Computed values

Compound; Space group; Case; Functional; Result
In3SbP3As; Amm2; -; r²SCAN; volume 25.9 Å³/atom
GaSb3Se4Te2; R3m, No. 160; (0001) plane strained biaxially by +1.6%; BEEF-vdW; "elastic strain energy 3.375 meV per atom; average in-plane normal stress (+ tensile, − compressive) 1.087 GPa"